Within LDA (VWN), the (110) surface of VMn in Pm-3m (6.0 Å film) (remark: doubtful) is found to have an electronic density of states near the Fermi level (within about 0.2 eV) of 1.175 states/eV per atom.
Within DFT-PBEsol, the L11 NiCu(10-10) surface (film 4.3 angstroms in thickness) is found to have a γ_surf of 2.4 J/m^2.
Within DFT-PBEsol, PtNiGeSi in Pmn21 is found to have an average volume per atom of 14 Å³/atom.
Within DFT-PBE, the trigonal Pb3C2Ge(11-20) surface in P3m1 (film 6.0 angstroms in thickness) is found to have an avg. NN distance r_NN of 2.190 Å, a film thickness (nucleus to nucleus) of 5.860 Å and a min. internuclear distance of 1.283 Å.
cubic Al3Co in Pm-3m was studied in DFT-PBEsol, where its bulk elastic modulus equals 137 GPa.
α-titanium trichloride was studied in DFT-PBEsol, where its electronic density of states near the Fermi level (within about 0.4 eV) equals 0.613 states/eV per atom, its near-E_F spin polarization equals 91.75 % and its maximum local spin moment equals 0.874 μB.
Within DFT-PBEsol, the rhombohedral CaInAlO4(11-20) surface in R3m (film 5.1 angstroms in thickness) is found to have a computed lowest direct bandgap of 1.818 eV.
orthorhombic SrCaIr2O6 in Amm2 was studied in LAK, where its computed bandgap equals 0.0 eV.
A sheet of 1T-TiSe2 in P-3m1 (1 layer) was studied in PBE+D2, where its cleavage energy E_cl equals 0.3 J/m^2.
Experiment gives SnO2 (P42/mnm) an electron affinity of 4.45 eV. the rutile tin dioxide(0 0 1) surface in P42/mnm (film 8.0 angstroms in thickness) was studied in DFT-PBEsol, where its conduction band minimum below the vacuum level equals 5.9 eV.
A (0 0 1)-oriented surface of heideite (FeTi2S4) (film 10.5 angstroms in thickness) was studied in DFT-PBEsol, where its net magnetization equals 0.4 μ_B/atom.
P substituting for S (site 5 of 6) in W3MoS6Se2 in Pm (1 in 12) was studied in PET-OMat-S+D3(BJ) (machine-learned potential), where its substitution energy E_sub equals 1.4 eV.
hexagonal Zn7Ag in P-6m2 was studied in DFT (r2SCAN), where its average volume per atom equals 14 Å³/atom.
Within DFT-PBEsol, rhombohedral KRbSn2O3 in R-3m is found to have a crystal density of 4.403 g cm⁻³, an avg. NN distance r_NN of 2.324 Å, an a of 6.048 Å, a c of 14.64 Å, an average distance between Rb and its 6 nearest neighbours of 3.001 Å and an average distance between K and its 6 nearest neighbours of 3.024 Å.
A neutral Cd-on-Mg antisite defect in trigonal MgCdTe2 in P3m1 (periodic cell with 36 atoms) was studied in DFT-PBEsol, where its avg. 1NN radial relaxation around the defect (+ outward, − inward) equals 0.024 Å and its maximum atomic displacement in the host lattice equals 0.035 Å.
Sn on the Sc site in trigonal Ge2Sc2Te5 in P-3m1 (1 in every 8 substituted) was studied in optB88-vdW (remark: doubtful: it includes the strain energy of another functional's geometry), where its substitution energy E_sub equals 2.6 eV.
Within MACE-MPA-0 (machine-learned potential), tetragonal SrCaAu4O8 in I-4 is found to have an average volume per atom of 14 Å³/atom.
Within PET-MAD-S 1.6 (machine-learned potential), F on the S site (next to 6 Pb) in trigonal Pb2SnS2Te in P3m1 (1 in every 8 substituted) is found to have a substitution energy E_sub of -1.7 eV.
Within DFT-PBE, the (100) surface of In2GaNAs2 in Imm2 (3.9 Å film) is found to have an IP of 5.3 eV.
Within DFT-PBEsol, CuPt-ordered InGaAs2 in R3m is found to have an a of 4.160 Å, a c of 20.44 Å, a crystal density of 5.438 g cm⁻³, an avg. NN distance r_NN of 2.506 Å and a min. internuclear distance of 2.459 Å.
Within DFT (LDA), a freestanding sheet of rhombohedral PbCdTe2 in R3m (2-layer-thick film) is found to have a cleavage energy E_cl of 0.2 J/m^2.
the chalcopyrite Ga2PAs(1 1 0) surface (film 9.8 angstroms in thickness) was studied in PBE+D3, where its conduction band minimum below the vacuum level equals 4.3 eV.
Si4GeSn3 in R3m was studied in MS2, where its electronic density of states near the Fermi level (within about 0.4 eV) equals 0.021 states/eV per atom.
Within DFT (LDA), the monoclinic InGa2Al3Sb6(1 0 0) surface in C2 (film 13.3 angstroms in thickness) is found to have a computed lowest direct bandgap of 0.733 eV.